According to r²SCAN+rVV10, a surface Ni atom (bonded to 4 Si, and to P of the adsorbate; 0.2 Å above the adsorbate-free surface's top heavy atom) beside intact adsorbed PH3 on clean NiSi(010) (Pnma setting, b the shortest axis) (surface coverage 0.89 nm⁻²) (remark: the thin slab distorts; the surface is metastable, as it has a lower form; at best metastable, as a reacted form is lower) has a shortest Ni-Si bond distance of 2.25 Å, a longest Ni-Si bond distance of 2.36 Å and a surface–adsorbate Ni–P bond length of 2.18 Å.